Calculated properties

[HSE06 with spin-orbit coupling] gamma-germanium telluride: ΔE_g (smallest vertical gap minus band gap, HSE06 with SOC) = 0.00 eV, HSE06 band gap reduction due to spin-orbit coupling = 0.07 eV